Calculated properties

Calculations on Bi_Si in sinoite (disilicon dinitride oxide) (charge -2, spin 1/2, about C1 symmetry, nucleus: Bi with 1 O at 2.08 Å and 1 N at 2.24 Å, part of the defect and with the most spin) with r2SCAN on HSE06 geometries (remark: this charge is never the stable one; the isotropic part lacks core polarization) yield an isotropic ²⁰⁹Bi hyperfine coupling a of -1838 MHz and an anisotropic ²⁰⁹Bi hyperfine constant b (A∥ = a + 2b) of 794 MHz.